DFT results

Crystal  Symmetry  Case  Theory  Calculated widest gap near the Fermi level [eV]  Calculated gap between filled and empty levels [eV]  Net spin moment of the cell [μB]
Ba4Ta2O9  P63/m  Br substituting for O (4-fold site), 1 in 18  HSEsol  3.479  1.673  1